Computed values

SevenNet-l3i5 (machine-learned potential) gives BaCaO6Ti2 (Amm2, No. 38) an energy of formation of -3.09 eV per atom.
PBEsol gives MnSn2 (manganese distannide) (I4/mcm, No. 140) an energy of formation of -0.05 eV per atom. In the lab, MnSn2 (I4/mcm) shows a formation enthalpy of -27.4 kJ/mol, or -0.0947 eV/atom (tetragonal, 298 K).
PET-OMat-S (machine-learned potential) gives AsGa4N2P (P3m1, No. 156) (30% unlike-species pairs, P3m1 ordering) an energy of formation of -0.15 eV per atom.
SevenNet-l3i5 (machine-learned potential) predicts that Au2TiZn (P4/mmm, No. 123) has an energy of formation of -0.37 eV per atom.
r2SCAN gives BaFe2Ga5 (Immm, No. 71) an energy of formation of -0.17 eV per atom.
HSE06 gives Ir2MoTiY (I-4m2, No. 119) an energy of formation of -0.68 eV per atom.
optB88-vdW predicts that Al5NiTi4 (P4/mmm, No. 123) (remark: doubtful: it includes the strain energy of another functional's geometry) has an energy of formation of -0.48 eV per atom.
PBEsol gives Ti6AlGaN2 (Amm2) an energy of formation of -1.14 eV per atom.
PBEsol predicts that As2BiLa4Te (P-1, No. 2) has an energy of formation of -1.44 eV per atom.
LDA gives AuKPRb (P2_1/m, No. 11) (remark: doubtful: it includes the strain energy of another functional's geometry) an energy of formation of -0.48 eV per atom.
r2SCAN predicts that K2LaO6Ru (Fm-3m, No. 225) has an energy of formation of -1.92 eV per atom.
r2SCAN predicts that BaGe2PdRu (I-4m2, No. 119) has an energy of formation of -0.64 eV per atom.
PBEsol gives B2CoTa2 (Immm, No. 71) an energy of formation of -0.75 eV per atom.
r2SCAN predicts that MnOSeTl (P4/nmm, No. 129) has an energy of formation of -0.81 eV per atom.
MS-PBEl gives I3OW (C2/m, No. 12) (remark: doubtful: it includes the strain energy of another functional's geometry) an energy of formation of -0.54 eV per atom.
PBEsol predicts that Cd6MgSe5Te2 (R3m, No. 160) has an energy of formation of -0.57 eV per atom.
rev-vdW-DF2 gives S6Sn5 (R-3m, No. 166) an energy of formation of -0.52 eV per atom.
rev-vdW-DF2 gives Rb2PtF6 (P-3m1) an energy of formation of -2.24 eV per atom.
SevenNet-0 (machine-learned potential) predicts that OS2Sc6Se6 (Imm2, No. 44) has an energy of formation of -1.66 eV per atom.
rMS-RPBEl predicts that Ga2S2SeTeZn (P1, No. 1) (remark: doubtful: it includes the strain energy of another functional's geometry) has an energy of formation of -0.54 eV per atom.
TM predicts that FrKAlAgCl6 (F-43m) has an energy of formation of -1.62 eV per atom.
r2SCAN gives Ag6Rh (I4/mmm, No. 139) (remark: doubtful: it includes the strain energy of another functional's geometry) an energy of formation of 0.10 eV per atom.
r2SCAN predicts that In2SbSe (R-3m, No. 166) (remark: doubtful: it includes the strain energy of another functional's geometry) has an energy of formation of -0.30 eV per atom.
SOGGA11 gives Li3Pd2PtSi3Y3 (Cc, No. 9) an energy of formation of -0.83 eV per atom.